Simulation summary

Compound & Space group & Functional & Remark & Result \\
\hline
C15 TaCo2 & Fd-3m & r²SCAN & - & formation energy -0.10 eV per atom \\
AlMnSiO5 & Pnnm & HSE & - & theoretical least direct gap 4.07 eV \\
Al4Sr10Si6O & Immm & r²SCAN & - & quadrupole coupling size (O) 2.75 MHz; highest NQR line (O) 0.764 MHz \\
Ga9Ag2Ca3 & Immm & r²SCAN & - & field gradient Vzz (Ag) -0.95 ×10²¹ V/m²; field gradient's asymmetry (Ag) 0.95 \\
InNi4 & I4/m & r²SCAN & - & resistivity times mean free path along worst axis 10.1 ×10⁻¹⁶ Ω m²; spin polarisation of current 69 % \\
MnBa2O3 & C2/c & r²SCAN+U & - & distance to the next valence band of its spin 0.00 eV \\
Pt3Pd2Sb2 & C2/m & r²SCAN & - & states at Fermi level with spin-orbit coupling 0.42 per eV per atom \\
GaZn3Ti12 & P4/mmm & r²SCAN & - & largest spin moment within a sphere 0.61 μB; best other order less best altermagnet -11 meV per magnetic atom \\
EuCaNBr & R3m & r²SCAN & - & theoretical least direct gap 0.20 eV \\
C12H34Cl6O14Tb2 & P-1 & HSE & 4f levels left out & theoretical band gap 6.94 eV \\
Ca6Pt2In & Immm & r²SCAN & - & formation energy -0.68 eV per atom \\
MoW3Na2K2O12 & Amm2 & r²SCAN+U & - & magnetic moment 0.13 μB per atom \\
Ag3La5 & P4/mmm & r²SCAN & - & volume 30.6 Å³ per atom \\
IrLa2 & P42/mnm & r²SCAN & - & states at the Fermi level 0.76 per eV per atom \\
Hg3NaCs4F12 & Im-3m & r²SCAN & - & net spin moment (with spin-orbit coupling) 0.93 μB per formula unit \\
La3InSe2 & Immm & r²SCAN+rVV10 & - & absorption of a small sphere in water (400 to 700 nm) 25 μm²/μm³; absorption of a small sphere in water (700 to 1350 nm) 8.9 μm²/μm³ \\
TaIrZnO6 & P42nm & r²SCAN shifted to the HSE06 gap & - & refractive index at 589 nm (across c) 3.62; refractive index at 589 nm (along c) 3.07 \\
C16H14Cu2I2N4S2 & P21/c & r²SCAN+rVV10 & - & formation energy 0.00 eV per atom \\
Ga3Au4CuBa2 & P-4m2 & r²SCAN & - & permittivity at 633 nm (ε1) -9.0; permittivity at 633 nm (ε2) 19 \\
Ba3S2 & R-3m & r²SCAN+rVV10 & - & elastic constant (C11) 45.4 GPa; elastic constant (C12) 15.7 GPa; elastic constant (C13) 14.4 GPa; elastic constant (C33) 50.3 GPa; elastic constant (C44) 0.8 GPa; elastic constant (C14) -1.5 GPa \\
SnNaP & P63mc & r²SCAN+rVV10 & - & bulk modulus 36 GPa \\
Gd4CCl6 & Pbam & r²SCAN+rVV10 & - & volume 27.7 Å³ per atom \\
NbMnSr2O6 & C2/c & HSE & - & theoretical band gap 2.72 eV \\
Sr4Hf3O10 & I4/mmm & r²SCAN shifted to the HSE06 gap & - & refractive index at 589 nm (across c) 1.95; refractive index at 589 nm (along c) 1.96 \\